Computed values

Pd2S (Pmna, No. 53) | r2SCAN+rVV10 | density 8.32 g/cm³ | energy above competing phases 52 meV/atom | cohesive energy 4.28 eV/atom | states at Fermi level 0.20 per eV per atom
ZrCo2Zn (Fm-3m, No. 225) | DFT (r2SCAN) | density 8.19 g/cm³ | energy above competing phases 34 meV/atom | cohesive energy 4.38 eV/atom | states at Fermi level 0.42 per eV per atom